DFT results

1. Heusler MnCo2Si [Fm-3m]: PBEsol density of electronic states g(E) within roughly 0.2 eV on either side of the Fermi level 0.300 states/eV per atom, mean carrier speed at the Fermi energy 5.208 10⁵ m/s, electron spin polarization in an energy window around EF 97.05 %, maximum local spin moment 2.935 μ_B, unscreened plasma energy averaged over polarisation directions 4.672 eV, directionally averaged resistivity–mean free path product 12.74 10⁻¹⁶ Ω m² [lab value: ordered moment = 3.6 μB (L21, for Mn)]
2. HfCoNiSi2 [I-4m2]: revTPSS density of electronic states g(E) within roughly 0.2 eV on either side of the Fermi level 0.729 states/eV per atom
3. orthorhombic LiPb₂C₄ [#38]: r2SCAN density of electronic states g(E) within roughly 0.2 eV on either side of the Fermi level 0.310 states/eV per atom
4. orthorhombic PtNiSi₂ [#26]: LDA (VWN) density of electronic states g(E) within roughly 0.2 eV on either side of the Fermi level 0.257 states/eV per atom
5. H-phase Ti₂CS: LDA density of electronic states g(E) within roughly 0.2 eV on either side of the Fermi level 0.244 states/eV per atom
6. face-centered cubic Mg: r2SCAN density of electronic states g(E) within roughly 0.2 eV on either side of the Fermi level 0.432 states/eV per atom, mean carrier speed at the Fermi energy 11.77 10⁵ m/s, polycrystalline shear modulus in the Voigt-Reuss-Hill approximation 16.12 GPa, aggregate Young's modulus Y (VRH) 42.55 GPa, stiffness matrix element C11 47.87 GPa, stiffness matrix element C12 35.19 GPa [lab value: Mg (hcp, P63/mmc): shear modulus = 17.3 GPa (polycrystal), Young's modulus = 44 GPa (293 K)]
7. cubic YCd [#221]: r2SCAN density of electronic states g(E) within roughly 0.2 eV on either side of the Fermi level 0.855 states/eV per atom, mean carrier speed at the Fermi energy 4.298 10⁵ m/s
8. orthorhombic Mo₃Fe₃Sn₂ [#38]: PBEsol density of electronic states g(E) within roughly 0.2 eV on either side of the Fermi level 0.639 states/eV per atom, electron spin polarization in an energy window around EF 1.42 %, maximum local spin moment 2.242 μ_B